{"formula": "Al3Ag", "sg": "Pm-3m", "xc": "DFT (PBE)", "cell parameter a [Å]": 4.075, "D_calc [g cm⁻³]": 4.633, "average nearest-neighbor distance ⟨d_NN⟩ [Å]": 2.882, "mean bond length at the Ag site for 12-fold coordination [Å]": 2.882}